DFT results

few-layer WSe2 (N = 4, stacking order AbA BcB AbA BcB), bottom-up stacking notation, uppercase anions, clamped-ion calculation in an external out-of-plane field D/ε0 (up is positive), top-minus-bottom vacuum potential difference with the external ramp removed by r²SCAN+rVV10 (remark: not checked against measurements) -> potential step at an applied field of -2 V/nm -4488.4 mV, potential step at an applied field of -1 V/nm -2266.7 mV, potential step at an applied field of -0.4 V/nm -935.0 mV, potential step at an applied field of 0 V/nm -47.1 mV, potential step at an applied field of 0.4 V/nm 840.7 mV, potential step at an applied field of 1 V/nm 2172.5 mV
an antiparallel bilayer of MoSe2 on WSe2 in AbA BaB stacking, sites lettered from the bottom, anions in capitals, strained to a common lattice, in an applied vertical field D/ε0, positive upward, atoms held fixed, steps are vacuum above minus below, without the applied field's own drop by HSE06 on r²SCAN+rVV10 geometries (remark: not checked against measurements) -> potential step at an applied field of -2 V/nm -2231.3 mV, potential step at an applied field of 0 V/nm -27.6 mV, potential step at an applied field of 2 V/nm 2175.7 mV
few-layer WS2 (N = 4, stacking order AbA BcB AbA BcB), bottom-up stacking notation, uppercase anions, clamped-ion calculation in an external out-of-plane field D/ε0 (up is positive), top-minus-bottom vacuum potential difference with the external ramp removed by HSE06 on r²SCAN+rVV10 geometries (remark: not checked against measurements) -> potential step at an applied field of -2 V/nm -4082.5 mV, potential step at an applied field of 0 V/nm -47.3 mV, potential step at an applied field of 2 V/nm 3987.8 mV